Formula & Symmetry & Theory & Electron density-of-states effective mass [m₀] & N_C (300 K) [cm^-3] & ΔE to next CB [eV] & Effective mass of holes [m₀] & Hole density-of-states effective mass [m₀] & Effective density of states in the valence band at 300 K [cm^-3] \\
\hline
monoclinic BaBiZnF₇ & #14 & r2SCAN meta-GGA & 3.9 & 1.9e+20 & 0.00 & 9.6 & 8.7 & 6.5e+20 \\